{"formula": "Si(100)-(2×1), with one H on each dimer atom", "case": "band of the bend of CH bonded to two C and Ru (mixed with the C-C stretch of CH bonded to two C and Ru; the highest in wavenumber of 6 such; 2 modes per cell) at the reacting site after the step Si-H* + RuCp2 → Si-Ru(C5H5)* + CpH, 1.2 nm² cell", "xc": "rev-vdW-DF2", "remark": "the product may have lower forms", "intensity-weighted average harmonic wavenumber [1/cm]": 1392}
{"formula": "a regular C-O bond near the interface of SiO2 on 4H-SiC(1-100)", "case": "0.4 Å into the amorphous SiO2 from interface 1, total charge 0, reaction: C-O + H2O → C-OH + H-O", "xc": "r2SCAN meta-GGA", "remark": "one path at one site in one model; may include a change elsewhere in the stack; the reactants have a lower arrangement; not checked against measurements", "E_a (forward) [eV]": 1.83}
{"formula": "Zr (zirconium)", "sg": "P6₃/mmc", "case": "vacancy-mediated migration of In, on Zr's site, paired with a vacancy of Zr", "xc": "r2SCAN meta-GGA", "remark": "not checked against measurements", "migration energy in the (001) plane [eV]": 0.85, "E_m (3D), upper bound [eV]": 1.01, "E_saddle,max (solute hops) − E_min (solute–vacancy pair) [eV]": 0.85, "solute–vacancy binding energy (positive = attractive) [eV]": 0.06}
{"formula": "amorphous In-Ga-Zn oxide (In:Ga:Zn = 5:1:3)", "case": "O atom (neighbours In at 2.09 Å (which has 5 O), In at 2.09 Å (4 O), In at 2.20 Å (6 O), Zn at 2.21 Å (5 O); 2.74 Å from the defect) at an O vacancy with one H 2.3 Å away (charge 0; as H on metal; the missing O was bonded to 3 In and 1 Zn; the metals nearest to the vacant site are In at 1.9 Å, In at 2.0 Å, In at 2.7 Å, Zn at 2.7 Å and In at 3.4 Å)", "xc": "LAK on r²SCAN geometries", "remark": "not checked against measurements; a learned potential made the glass; the structure isn't a minimum in HSE06; this form is never the stable one in HSE06", "A_iso(¹⁷O) [MHz]": -36.3, "smallest-magnitude principal component of the oxygen-17 hyperfine interaction [MHz]": -26.9, "¹⁷O hyperfine tensor eigenvalue of second-largest magnitude [MHz]": -27.2, "principal ¹⁷O hyperfine coupling constant of largest magnitude [MHz]": -54.8}